Calculated properties

We ran TASK on nitrogen on the oxygen site with added hydrogen near the interface of a-HfO2 on a-InGaZn4O7 (0.5 Å into the a-InGaZn4O7 from interface 1) (remark: one site in one model; shallow levels aren't counted; the passivant doesn't stay bonded at the defect; a nearby site is lower; a lower state of another sort isn't counted; includes a wider rearrangement of the stack; a more oxidized form may be more stable; its depth differs with its charge) and found that its stable charge with the Fermi level at the VBM of amorphous InGaZn4O7 is 6 e.